compound; system; method; remark; Ga 1s binding energy shift without final-state effects, relative to the Ga average in the defect-free film [eV]; initial-state Ga 1s core-level binding energy shift relative to the same atom in the defect-free structure [eV]
non-crystalline In–Ga–Zn oxide with [In]:[Ga]:[Zn] = 2:1:3; "Ga atom (bonded to 4 O; 3.78 Å from the defect) at interstitial H (charge +1; as a hydroxyl; nearest metals In at 2.7 Å, In at 2.8 Å, Zn at 2.8 Å, Zn at 2.8 Å and Ga at 3.1 Å)"; DFT-r2SCAN; "not checked against measurements; a learned potential made the glass; includes a lasting rearrangement of the glass; without the cell's charged background, about 0.2 eV higher per unit of positive charge; with the core hole its sign may differ"; -0.31; 0.02
a-In-Ga-O (cation ratio In:Ga = 1:5); "Ga atom (bonded to 4 O; 3.69 Å from the defect) at an O vacancy with two H 3.9 and 4.1 Å away (charge 0; as two H on metals; the missing O was bonded to 3 Ga; the metals nearest to the vacant site are Ga at 2.1 Å, Ga at 2.1 Å, Ga at 2.8 Å, Ga at 2.9 Å and Ga at 2.9 Å)"; DFT-r2SCAN; "not checked against measurements; a learned potential made the glass; includes a lasting rearrangement of the glass; with the core hole its sign may differ"; -0.11; 0.30
amorphous In-Ga-Zn oxide (In:Ga:Zn = 3:2:1); "Ga atom (neighbours O at 1.87, 1.89, 1.95 and 2.20 Å; H at 1.62 Å; nearest metal Zn at 3.03 Å; 1.62 Å from the defect) at an O vacancy holding one H (charge -1; as H on metal; the missing O was bonded to 1 In, 1 Ga and 2 Zn; nearest metals Ga at 1.8 Å, Zn at 1.8 Å, In at 2.4 Å, Zn at 2.4 Å and Ga at 2.6 Å)"; DFT-r2SCAN; "not checked against measurements; a learned potential made the glass; it may ionize in a larger cell; metals trap two of the electrons, and in HSE06 such forms are almost never as stable as charge +1; without the cell's charged background, about 0.2 eV higher per unit of positive charge; with the core hole its sign may differ"; -0.04; 0.07
amorphous In-Ga oxide (In:Ga = 2:1); "Ga atom (bonded to 5 O; 2.49 Å from the defect) at interstitial H (charge +1; as a hydroxyl; nearest metals Ga at 2.5 Å, In at 2.7 Å, In at 2.8 Å, Ga at 3.1 Å and In at 3.1 Å)"; DFT-r2SCAN; "not checked against measurements; a learned potential made the glass; includes a lasting rearrangement of the glass; without the cell's charged background, about 0.2 eV higher per unit of positive charge; with the core hole its sign may differ"; -0.06; -0.11
non-crystalline In–Ga–Zn oxide with [In]:[Ga]:[Zn] = 2:3:1; "Ga atom (bonded to 4 O and 1 H; to 4 O without the defect; 1.97 Å from the defect) at interstitial H (charge -1; as H on metal; nearest metals Ga at 1.9 Å, Ga at 2.0 Å, In at 2.0 Å, Zn at 2.6 Å and In at 3.3 Å)"; DFT-r2SCAN; "not checked against measurements; a learned potential made the glass; usually not the lowest form at this charge; without the cell's charged background, about 0.2 eV higher per unit of positive charge; with the core hole its sign may differ"; 0.50; 0.12
amorphous Ga-Zn oxide (Ga:Zn = 5:1); "Ga atom (bonded to 4 O; 2.58 Å from the defect) at interstitial H (charge +1; as a hydroxyl; nearest metals Ga at 2.3 Å, Ga at 2.4 Å, Ga at 2.6 Å, Zn at 2.6 Å and Ga at 3.1 Å)"; DFT-r2SCAN; "not checked against measurements; a learned potential made the glass; without the cell's charged background, about 0.2 eV higher per unit of positive charge; with the core hole its sign may differ"; 0.43; 0.21
non-crystalline In–Ga–Zn oxide with [In]:[Ga]:[Zn] = 4:1:1; "Ga atom (bonded to 4 O; 3.01 Å from the defect) at an O vacancy holding one H (charge +1; as H on metal; the missing O was bonded to 4 In; nearest metals In at 2.1 Å, In at 2.3 Å, In at 2.5 Å, In at 2.6 Å and Ga at 3.3 Å)"; DFT-r2SCAN; "not checked against measurements; a learned potential made the glass; without the cell's charged background, about 0.2 eV higher per unit of positive charge; with the core hole its sign may differ"; -0.19; -0.05
a-In-Ga-O (cation ratio In:Ga = 1:1); "Ga atom (bonded to 5 O; to 4 O without the defect; 2.67 Å from the defect) at interstitial H (charge +1; as a hydroxyl; nearest metals Ga at 2.5 Å, In at 2.6 Å, Ga at 2.6 Å, Ga at 2.7 Å and In at 2.8 Å)"; DFT-r2SCAN; "not checked against measurements; a learned potential made the glass; includes a lasting rearrangement of the glass; without the cell's charged background, about 0.2 eV higher per unit of positive charge; with the core hole its sign may differ"; 0.23; 0.36